At the DFT (PBEsol) level, Zr2CoNi in P21/m (-0.5% biaxial strain in the (001) plane) shows a N(E) within ~0.2 eV of E$_{F}$ of 0.843 states/eV per atom, an energy relative to the unstrained structure of 0.430 meV per atom and an average in-plane normal stress (+ tensile, − compressive) of -0.827 GPa.
At the HSE06+D3 level, cubic SeF$_{6}$ in Im$\bar{3}$m (external pressure of 8 GPa) shows a frequency of the lowest Γ-point optical mode (negative values denote imaginary frequencies) of -109.0 cm⁻¹.
At the r2SCAN meta-GGA level, tetragonal intermetallic Zr$_{5}$Li in P4/mmm shows an enthalpy of formation of 0.11 eV atom⁻¹.
At the Stillinger-Weber (force field) level, Zn6HgS6Se in R3m shows a G$_{VRH}$ of 25.64 GPa, a polycrystalline Young's modulus (Hill) of 69.60 GPa, a C11 of 117.3 GPa, a C12 of 61.61 GPa, a C13 of 62.24 GPa and a C33 of 124.1 GPa.
According to rigid-ion Morse (force field), orthorhombic MnNiO$_{2}$ (manganese nickel oxide) in Cmmm (remark: doubtful) has a V/N of 10.0 Å³ per atom.
According to r2SCAN meta-GGA, rhombohedral Pb$_{7}$S$_{2}$SeTe$_{4}$ in R3m has a mass density of 7.907 g cm⁻³, a mean NN distance of 3.123 angstrom, a unit-cell edge length a of 4.471 angstrom and a mean first-shell distance ⟨R⟩ for the Pb site of 3.152 angstrom.
At the PBEsol+U level, monoclinic SrP$_{2}$O$_{6}$ in C2/m shows a calculated lowest direct band-gap energy E$_{dir}$ of 4.942 eV.
At the PET-OMat-S (machine-learned potential) level, hexagonal intermetallic BaCu$_{2}$Al in P6$_{3}$/mmc shows an enthalpy of formation of -0.19 eV atom⁻¹.
At the PBEsol+DMFT level, hexagonal AlNiP (aluminum nickel phosphide) in P$\bar{6}$m2 (in the MgNiP lattice) shows a maximum PM-phase persistent d-shell moment of 0.031 Bohr magnetons, a largest equal-time local magnetic moment of any d shell of 0.981 Bohr magnetons and a ratio of the quasiparticle effective mass to the band mass of 1.123.
At the DFT (PBEsol) level, monoclinic Cs$_{2}$Pb$_{2}$BrCl$_{5}$ in Cm shows a bulk elastic modulus of 19 GPa.
At the RS-DDH level, Ag2B2TeS2Se in C2 (+1.2% biaxial strain in the (001) plane) shows a calculated lowest direct band-gap energy E$_{dir}$ of 2.220 eV.
At the RPA@r2SCAN level, tetragonal Sr$_{2}$H$_{2}$BrI in P4mm shows an enthalpy of formation of -1.56 eV atom⁻¹.
According to SevenNet-0 (machine-learned potential), tetragonal CuHg$_{2}$GaSe$_{4}$ (copper mercury gallium selenide) in I$\bar{4}$ has a G$_{VRH}$ of 13.86 GPa, a polycrystalline Young's modulus (Hill) of 38.02 GPa, a C11 of 61.87 GPa, a C12 of 44.30 GPa, a C13 of 43.36 GPa and a C33 of 58.90 GPa.
According to HSE06+D3(BJ), CoAsO4 in C2/m (at 2 GPa) has a frequency of the lowest Γ-point optical mode (negative values denote imaginary frequencies) of 253.5 cm⁻¹.
At the HSE06 hybrid DFT level, tetragonal CdZnGe$_{2}$Bi$_{4}$ in I$\bar{4}$ (ε$_{biax}$ = -3% in the (001) plane) shows a calculated electronic band gap of 0.00 eV.
At the DFT (PBEsol) level, tetragonal NaMgSb (sodium magnesium antimonide) in P4/nmm shows a calculated lowest direct band-gap energy E$_{dir}$ of 1.122 eV.
At the GFN1-xTB (tight binding) level, Bi3AlTe6 in R3m (remark: without LO-TO splitting) shows a highest Γ-point phonon frequency of 286 cm⁻¹.
According to WC, cubic intermetallic HfPtZn$_{2}$ in F$\bar{4}$3m has a frequency of the lowest Γ-point optical mode (negative values denote imaginary frequencies) of 124.2 cm⁻¹.
According to r2SCAN meta-GGA, CaZn2P2 in P-3m1 (+1.5% uniaxial strain along [11-20]) has an energy relative to the unstrained structure of 1.882 meV per atom and a uniaxial normal stress (compression negative) of 2.097 GPa.
At the SevenNet-0 (machine-learned potential) level, tetragonal intermetallic SrCo$_{2}$Sn$_{2}$ in I4/mmm (remark: doubtful: it relaxed to a cell whose proportions differ from the given one's by over 8%; without LO-TO splitting) shows a highest Γ-point phonon frequency of 204 cm⁻¹.
At the DFT-LDA level, trigonal TiPt$_{2}$Se$_{6}$ (titanium platinum selenide) in P$\bar{3}$m1 (external pressure of 8 GPa) shows a N(E) within ~0.2 eV of E$_{F}$ of 0.293 states/eV per atom.
At the r2SCAN+SOC level, tetragonal HfTiSi (hafnium titanium silicide) in I4/mmm shows a N(E) within ~0.2 eV of E$_{F}$ of 0.827 states/eV per atom.
At the GAM level, tetragonal La$_{2}$Zn$_{2}$AsSbO$_{2}$ in P4mm (ε$_{biax}$ = +2.4% in the (001) plane) shows a frequency of the lowest Γ-point optical mode (negative values denote imaginary frequencies) of 36.47 cm⁻¹.
According to DSH, Sc2Te2Se in Cc has a calculated lowest direct band-gap energy E$_{dir}$ of 1.542 eV.